Calculations on Zr3CN2 (P-3m1, trigonal) with r²SCAN yield a superconducting gap of 1.2 meV, a gap spread of 45 %, a London penetration depth of 36 nm, a coherence length of 94 nm, a Sommerfeld coefficient with phonon enhancement of 7.0 mJ/(K² mol of formula units) and a states of both spins at Fermi level of 0.30 per eV per atom. With r²SCAN, we obtain for MgGa (I41/a) a superconducting gap of 0.15 meV, a gap spread of 19 %, a London penetration depth of 48 nm, a coherence length of 710 nm, a Sommerfeld coefficient with phonon enhancement of 2.1 mJ/(K² mol of formula units) and a states of both spins at Fermi level of 0.29 per eV per atom.